* Si-doped t-Hf$_{0.25}$Zr$_{0.75}$O$_{2}$ (P42/nmc, 6.25% Si on cation sites), no applied stress, one SQS realization with cell contents Zr$_{23}$Hf$_{7}$Si$_{2}$O$_{64}$: r2SCAN+rVV10 average volume per cation 33.30 Å³
* polar orthorhombic (Pca21) ZrO2 with Sc on 3.12% of the cation sites and Cl on 1.56% of the anion sites, stress-free, one quasi-random Zr31ScO63Cl cell, uniform polarization reversal through the tetragonal structure: r2SCAN+rVV10 V‡ per cation site 34.31 Å³, calculated bandgap (at the transition state) 4.44 eV
* polar orthorhombic (Pca21) ZrO$_{2}$ with Sc on 9.38% of the cation sites and V on 9.38% of the cation sites, cell relaxed to zero stress, single Zr$_{26}$Sc$_{3}$V$_{3}$O$_{64}$ SQS, all units switched together via the tetragonal structure: r2SCAN+rVV10 V‡ per cation site 33.42 Å³, calculated bandgap (at the transition state) 2.34 eV
* Sr-doped antipolar orthorhombic Pbca ZrO$_{2}$ with 6.25% Sr on the cation sites and 3.12% charge-compensating O vacancies on the O sites, epitaxially strained to the (001) plane of the polar phase at +2% biaxial strain, in its own lowest-energy orientation, single Zr$_{30}$Sr$_{2}$O$_{62}$ SQS: r2SCAN+rVV10 average volume per cation 34.88 Å³, mean in-plane stress (tensile positive) 5.0 GPa
* wurtzite-structure AlN containing 25 at.% beryllium and 25 at.% hafnium relative to total cations, zero stress, single Al$_{24}$Be$_{12}$Hf$_{12}$N$_{48}$ SQS, lowest-energy unconstrained switching path found, 48 f.u. reversed: r2SCAN+rVV10 V‡ per cation site 21.73 Å³, axial ratio c/a at the transition state 1.498, calculated bandgap (at the transition state) 2.42 eV
* wurtzite GaN with Mg on 16.7% of the cation sites and Hf on 16.7% of the cation sites, (0001) film at +2% biaxial strain, one quasi-random Ga32Mg8Hf8N48 cell, uniform polarization reversal through the layered hexagonal structure: r2SCAN+rVV10 V‡ per cation site 22.88 Å³, axial ratio c/a at the transition state 1.413, calculated bandgap (at the transition state) 1.90 eV
* polar orthorhombic (Pca21) HfO$_{2}$ with Sc on 3.12% of the cation sites and P on 3.12% of the cation sites, cell relaxed to zero stress, single Hf$_{30}$ScPO$_{64}$ SQS, all units switched together via the tetragonal structure: r2SCAN+rVV10 (remark: the tetragonal structure is distorted) V‡ per cation site 33.26 Å³, calculated bandgap (at the transition state) 4.34 eV
* polar orthorhombic (Pca21) HfO$_{2}$ with Al on 6.25% of the cation sites and Mo on 3.12% of the cation sites, zero stress, single Hf$_{29}$Al$_{2}$MoO$_{64}$ SQS, lowest-energy unconstrained switching path found, 32 f.u. reversed: r2SCAN+rVV10 (remark: the saddle is unconfirmed) V‡ per cation site 33.15 Å³, calculated bandgap (at the transition state) 2.53 eV
* cubic zinc-blende ZnO with 8.33% of the cations substituted by Na and 8.33% by Sc, no applied stress, one SQS realization with cell contents Zn$_{40}$Na$_{4}$Sc$_{4}$O$_{48}$: r2SCAN+rVV10 average volume per cation 24.22 Å³
* wurtzite ZnO doped with 8.33% Cd on the cation sites, ε = 0% (biaxial), (0001) film, Zn$_{44}$Cd$_{4}$O$_{48}$ SQS supercell, collective wurtzite-to-wurtzite inversion via the layered-hexagonal geometry: r2SCAN+rVV10 V‡ per cation site 22.36 Å³, axial ratio c/a at the transition state 1.495, calculated bandgap (at the transition state) 1.23 eV
* wurtzite GaN with Mg on 8.33% of the cation sites and Ti on 8.33% of the cation sites, (0001) film at -2% biaxial strain, one quasi-random Ga40Mg4Ti4N48 cell, lowest unconstrained path found for polarization reversal in 48 formula units: r2SCAN+rVV10 V‡ per cation site 22.83 Å³, axial ratio c/a at the transition state 1.703, calculated bandgap (at the transition state) 2.24 eV
* polar orthorhombic (Pca21) HfO$_{2}$ with Y on 6.25% of the cation sites and Nb on 6.25% of the cation sites, (001) film, equibiaxial strain 0%, one SQS realization (Hf$_{28}$Y$_{2}$Nb$_{2}$O$_{64}$), lowest unconstrained path found for polarization switching in 32 f.u.: r2SCAN+rVV10 V‡ per cation site 33.32 Å³, calculated bandgap (at the transition state) 3.55 eV
* w-ZnO with 4.17% Al and 2.08% compensating vacancies on the cation sublattice, σ = 0, Zn$_{45}$Al$_{2}$O$_{48}$ SQS (one configuration), homogeneous P reversal, wurtzite → h-BN-like → inverted wurtzite: r2SCAN+rVV10 V‡ per cation site 22.26 Å³, axial ratio c/a at the transition state 1.316, calculated bandgap (at the transition state) 1.40 eV
* polar orthorhombic (Pca21) Hf0.5Zr0.5O2 with Y on 3.12% of the cation sites and F on 1.56% of the anion sites, stress-free, one quasi-random Zr16Hf15YO63F cell: r2SCAN+rVV10 average volume per cation 33.70 Å³, average polar anion displacement relative to the fluorite structure 0.286 Å
* wurtzite-structure Al$_{0.75}$Sc$_{0.25}$N containing 8.33 at.% magnesium and 8.33 at.% hafnium relative to total cations, σ = 0, Al$_{28}$Sc$_{12}$Hf$_{4}$Mg$_{4}$N$_{48}$ SQS (one configuration), homogeneous P reversal, wurtzite → h-BN-like → inverted wurtzite: r2SCAN+rVV10 V‡ per cation site 22.53 Å³, axial ratio c/a at the transition state 1.293, calculated bandgap (at the transition state) 1.99 eV
* t-Hf$_{0.75}$Zr$_{0.25}$O$_{2}$:Mg (P42/nmc) with 3.12% Mg on the cation sublattice and 1.56% charge-compensating V_O on the O sublattice, no applied stress, one SQS realization with cell contents Hf$_{23}$Zr$_{8}$MgO$_{63}$: r2SCAN+rVV10 average volume per cation 33.01 Å³
* wurtzite-structure GaN containing 16.7 at.% calcium and 16.7 at.% titanium relative to total cations, ε = 0% (biaxial), (0001) film, Ga$_{32}$Ca$_{8}$Ti$_{8}$N$_{48}$ SQS supercell, collective wurtzite-to-wurtzite inversion via the layered-hexagonal geometry: r2SCAN+rVV10 V‡ per cation site 23.07 Å³, axial ratio c/a at the transition state 1.483, calculated bandgap (at the transition state) 1.46 eV
* polar orthorhombic (Pca21) ZrO2 with uncompensated vacancies on 1.56% of the O sites, (001) film at -2% biaxial strain, Zr32O63 cell, uniform polarization reversal through the tetragonal structure: r2SCAN+rVV10 V‡ per cation site 33.03 Å³, calculated bandgap (at the transition state) 1.61 eV
* polar orthorhombic (Pca21) ZrO2 with Be on 3.12% of the cation sites and compensating vacancies on 1.56% of the O sites, (111) film at 0% biaxial strain, one quasi-random Zr31BeO63 cell, uniform polarization reversal with the polar and spacer layers swapping roles: r2SCAN+rVV10 V‡ per cation site 33.85 Å³, calculated bandgap (at the transition state) 4.40 eV
* wurtzite-structure GaN containing 8.33 at.% zinc and 8.33 at.% hafnium relative to total cations, ε = 0% (biaxial), (0001) film, Ga$_{40}$Zn$_{4}$Hf$_{4}$N$_{48}$ SQS supercell, collective wurtzite-to-wurtzite inversion via the layered-hexagonal geometry: r2SCAN+rVV10 V‡ per cation site 22.47 Å³, axial ratio c/a at the transition state 1.555, calculated bandgap (at the transition state) 1.93 eV
* cubic zinc-blende AlN with 4.17% of the cations substituted by Sr and 4.17% by Zr, no applied stress, one SQS realization with cell contents Al$_{44}$Sr$_{2}$Zr$_{2}$N$_{48}$: r2SCAN+rVV10 average volume per cation 21.84 Å³
* polar o-ZrO$_{2}$ (Pca21) with 12.5% Al on the cation sublattice in adjacent-site clusters and 3.12% compensating vacancies on the O sublattice, Zr$_{28}$Al$_{4}$O$_{62}$ cell at its equilibrium lattice parameters: r2SCAN+rVV10 average volume per cation 33.15 Å³, average polar anion displacement relative to the fluorite structure 0.223 Å
* Y-doped antipolar orthorhombic Pbca HfO$_{2}$ with 6.25% Y on the cation sites and 1.56% charge-compensating O vacancies on the O sites, epitaxially strained to the (001) plane of the polar phase at -2% biaxial strain, in its own lowest-energy orientation, single Hf$_{30}$Y$_{2}$O$_{63}$ SQS: r2SCAN+rVV10 average volume per cation 33.27 Å³, mean in-plane stress (tensile positive) -0.4 GPa
* polar Pca2₁ phase of HfO$_{2}$ with 3.12 cat.% Be and compensating vacancies on 1.56% of O sites, (111) epitaxial film, -2% biaxial strain, alloy modeled by one Hf$_{31}$BeO$_{63}$ SQS: r2SCAN+rVV10 average volume per cation 32.29 Å³, average polar anion displacement relative to the fluorite structure 0.285 Å, mean in-plane stress (tensile positive) -8.8 GPa